Calculated properties

monoclinic Cd2Mg2Se5TeZn2 [No. 6]; r²SCAN-L (remark: doubtful: it includes the strain energy of another functional's geometry); enthalpy of mixing ΔH_mix from the R3m end members MgCdZnTe3 and MgCdZnSe3 28.87 meV atom⁻¹
monoclinic Cd2Mg2SeTe5Zn2 [No. 6]; DFT-LDA (remark: doubtful: it includes the strain energy of another functional's geometry); enthalpy of mixing ΔH_mix from the R3m end members MgCdZnTe3 and MgCdZnSe3 -10.02 meV atom⁻¹